CuSiB<sub>6</sub> [Cmce, no. 64] / HSE06 / E<sub>f</sub> 0.01 eV atom⁻¹
CuZnAlS<sub>3</sub> [C222<sub>1</sub>, no. 20] / r²SCAN / E<sub>f</sub> -0.93 eV atom⁻¹